Simulation summary

| compound | symmetry | system | method | remark | result |
|---|---|---|---|---|---|
| Al2CuISe3 | Cm | under 2 GPa pressure | DFT (r2SCAN) | - | volume 24.3 Å³ per atom |
| SnTe5Zn4 | P3m1 | - | DFT (PBEsol) | without LO-TO splitting | maximum zone-center phonon frequency (no LO-TO splitting) 192 1/cm |
| CdLiNaO2 | C2/m | biaxially strained by +0.75% in the (001) plane | MACE-MPA-0 (machine-learned potential) | - | strain energy 0.584 meV per atom; mean in-plane stress (negative in compression) 0.896 GPa |
| AsCl5Rb2 | I4mm | - | DFT (r2SCAN) | doubtful | hole effective mass (harmonic mean over directions) 2.256 m₀ |
| HgMgO2 | C2/c | - | DFT (r2SCAN) | - | hole effective mass (harmonic mean over directions) 1.116 m₀ |
| CoF6In | R-3 | - | PBEsol+SOC | - | magnetic moment per atom 0.50 μB per atom |
| Ge3Si2Sn5 | Cm | - | HISS | - | calculated band-gap energy 0.75 eV |
| Hf2Se3Te | Cm | under 2 GPa pressure | r2SCAN+D3(BJ) | - | unit cell dimension a 13.99 angstrom; b lattice parameter 3.765 angstrom; cell length c 6.516 angstrom; theoretical density 7.888 g/cm3; average nearest-neighbour interatomic distance 2.683 angstrom; shortest Se nearest-neighbour distance 2.638 angstrom |
| AsISrZn | R-3m | lattice parameters set to CaZnAsI values | mTASK | - | calculated smallest direct gap 1.485 eV |
| Al4NP2Sb | P-4m2 | - | SevenNet-l3i5 (machine-learned potential) | - | elastic stiffness constant C44 37.96 GPa; Poisson's ratio (Voigt–Reuss–Hill average) 0.327; empirical-model Hv 4.577 GPa; polycrystalline longitudinal elastic wave velocity vl 5.976 km/s; S-wave velocity of the polycrystalline material 3.028 km/s; ΘD (elastic) 377.4 K |
| CsI2 | C2/m | biaxially strained by +1% in the (100) plane | DFT (r2SCAN) | - | unit cell dimension a 7.382 angstrom; b lattice parameter 7.448 angstrom; cell length c 12.96 angstrom; theoretical density 3.786 g/cm3; average nearest-neighbour interatomic distance 3.343 angstrom; shortest Cs nearest-neighbour distance 3.848 angstrom |
| HLiO | Ama2 | - | DFT (LDA) | - | calculated band-gap energy 4.50 eV |
| Sc2AuAl | P4/mmm | - | DFT (r2SCAN) | doubtful | lowest Γ-point phonon frequency excluding acoustic modes (imaginary reported as negative) 98.97 1/cm |
| K2AuBr3Cl | Amm2 | - | HSEsol | - | Γ-point frequency of the computational cell's topmost phonon branch 248.0 1/cm; alloy formation enthalpy from the P4/mmm parent compounds K2AuBr4 and K2AuCl4 -0.359 meV per atom |
| BaRu2O6 | P-31m | - | SevenNet-l3i5 (machine-learned potential) | - | bulk modulus B 83 GPa |
| Ga6PAs5 | C222 | - | B1WC | - | calculated smallest direct gap 1.448 eV |
| As4Fe3IrRb2 | C222 | - | DFT (PBEsol) | doubtful | volume 20.5 Å³ per atom |
| BaAsF | Cmcm | -1% biaxial strain in the (001) plane | SG4 | - | strain energy 1.820 meV per atom; mean in-plane stress (negative in compression) -1.073 GPa |
| AuKSi2 | P4/mmm | - | DFT (PBEsol) | - | heat of formation 0.48 eV/atom |
| Ac2Br2SSe | P-4m2 | - | DFT (PBEsol) | - | volume 31.8 Å³ per atom |
| Li2HfIn3 | P4/mmm | - | HISS | - | average DOS within approximately ±0.4 eV of the Fermi level 0.307 states/eV per atom |
| CGe3NbSi3 | Pmm2 | - | GFN1-xTB (tight binding) | - | ΘD (elastic) 289.5 K |
| SSeTi | Pmn21 | lattice parameters set to SnSSe values | rVV10 | - | lowest Γ-point phonon frequency excluding acoustic modes (imaginary reported as negative) -53.89 1/cm |
| Pt3Se10SnTi | P3m1 | under 1.5 GPa pressure | rVV10 | - | lowest Γ-point phonon frequency excluding acoustic modes (imaginary reported as negative) 19.74 1/cm |
| TaW5 | Cmmm | uniaxial [001] strain of -1.2% | DFT (PBEsol) | - | average DOS within approximately ±0.2 eV of the Fermi level 0.372 states/eV per atom; strain energy 2.646 meV per atom; uniaxial stress (tension positive) -4.484 GPa |
| As2BrCISr2 | Cm | - | DFT (PBEsol) | - | lowest Γ-point phonon frequency excluding acoustic modes (imaginary reported as negative) 30.32 1/cm |
| C2InNb4Te | P-6m2 | - | r2SCAN-L | - | calculated band-gap energy 0.00 eV |
| CrAl3Ga | R-3m | - | DFT (PBEsol) | - | ΘD (elastic) 544.0 K |
| Cu2HgPbTe4 | I-42m | - | r2SCAN+SOC | - | average DOS within approximately ±0.4 eV of the Fermi level 0.309 states/eV per atom |
| PdIn | Pm-3m | - | PET-OMAD-S (machine-learned potential) | - | polycrystalline longitudinal elastic wave velocity vl 4.029 km/s; S-wave velocity of the polycrystalline material 1.825 km/s; ΘD (elastic) 237.6 K |
| Sn2TiS3Se3 | P3m1 | - | rVV10 | doubtful: the gap is so narrow that the bands may be inverted | electron effective mass 0.59 m₀ |
| F6NiSr | R-3m | under 4 GPa pressure | hybrid DFT (HSE06) | without LO-TO splitting | maximum zone-center phonon frequency (no LO-TO splitting) 664 1/cm |